Br9Rb3Sb2 [P21/c, monoclinic] was studied in r2SCAN+rVV10, where its formation energy equals -1.29 eV per atom.

I8Pa2S [C2/m, monoclinic] was studied in r2SCAN+rVV10, where its field gradient Vzz (Pa) equals 14.5 ×10²¹ V/m², its field gradient's asymmetry (Pa) equals 0.89, its field gradient Vzz (S) equals -1.90 ×10²¹ V/m², its field gradient's asymmetry (S) equals 0.98, its quadrupole coupling size (S) equals 3.18 MHz and its highest NQR line (S) equals 1.83 MHz.

Within r2SCAN, AgSb2O6 [C2/m] is found to have an electrons per atom (filled shells, O 2p) of 5.0 and a band centre from the valence band top (filled shells, O 2p) of -3.06 eV.

Within r2SCAN+rVV10, PbCu2(AsO4)(OH)3·2H2O [P21/c, monoclinic] is found to have an energy above hull of 23 meV/atom, a cohesive energy of 3.93 eV/atom, a density of 4.58 g/cm³ and a formation energy with spin-orbit coupling of -1.093 eV/atom.